Computed values

1. KNaAu2Se2 in Amm2, No. 38, neutral Se_Au, 24-atom simulation cell, with respect to the elemental phases: BLYP (remark: doubtful: it includes the strain energy of another functional's geometry) formation enthalpy 1.24 eV
2. GdVO4 in I4_1/amd, No. 141, (100) surface, film thickness 3.6 Å: PBEsol+SOC E_vac − E_VBM 7.00 eV
3. Hf2TaC2N in P3m1, No. 156, (11-20) surface, film thickness 8.0 Å: r²SCAN γ_surf 3.35 J/m2
4. TiNb2Mo in F-43m, No. 216, (110) surface, film thickness 6.8 Å: r²SCAN vacuum work function 4.60 eV
5. Ni2Ga2Al, (11-20) film, about 8 Å thick (on the ordered crystal's own axes), with In for the outermost Al: HSE06 calculated electronic band gap 0.00 eV
6. Mg2YPd4Al in R-3m, No. 166, (11-20) surface, film thickness 11.3 Å: HISS vacuum work function 3.90 eV
7. Ta4CuGa in I422, No. 97, Mn_Cu, sublattice concentration 1/4: PBEsol substitutional energy -0.01 eV
8. K5AuO2Te in P4/mmm, No. 123, neutral Vac_Te, 36-atom simulation cell, with respect to the elemental phases: optB86b-vdW (remark: doubtful: it includes the strain energy of another functional's geometry) formation enthalpy 3.90 eV
9. Co2HfSi2 in I4/mmm, No. 139, Re_Si, sublattice concentration 1/10: LDA (remark: doubtful: it includes the strain energy of another functional's geometry) substitutional energy 3.50 eV
10. Ti3Mo2Pt in Cmmm, No. 65, (010) surface, film thickness 6.6 Å: r²SCAN+SOC (remark: doubtful: it includes the strain energy of another functional's geometry) γ_surf 2.27 J/m2
11. BaSrCd3Hg in R3m: PBEsol E_f -0.34 eV atom⁻¹
12. ordered Mg2Si0.25Sn0.75 in Pm-3m, No. 221, (111) surface, film thickness 11.5 Å: HSE06 electron affinity χ 2.90 eV